According to M08-HX, ScInTe3 (Cmc21) (-1.5% uniaxial strain along [100]) has a calculated electronic band gap of 3.54 eV.
At the r²SCAN level, Cu6LuS8 (Fm-3m) shows a calculated electronic band gap of 0.00 eV.